Calculated properties

TaTi2S2Se4 [P3m1] by r2SCAN+D3(BJ) => near-Fermi-level density of states (DOS, window half-width ≈ 0.2 eV) 0.328 states/eV per atom
EuCu [P63/mmc] by PBEsol+SOC => near-Fermi-level density of states (DOS, window half-width ≈ 0.2 eV) 2.221 states/eV per atom, largest local spin magnetic moment μ_spin 6.579 μ_B, maximum absolute site-resolved orbital moment m_orb 0.325 μ_B
Zn₂Ag₅Hg [I4/mmm] by r2SCAN-L (remark: doubtful: the k-mesh, or the interpolation on it, may be too coarse) => near-Fermi-level density of states (DOS, window half-width ≈ 0.2 eV) 0.287 states/eV per atom
Au [Fm-3m], +0.75% biaxial strain in the (111) plane by AM05 => near-Fermi-level density of states (DOS, window half-width ≈ 0.2 eV) 0.291 states/eV per atom, ⟨v_F⟩ 13.24 10⁵ m/s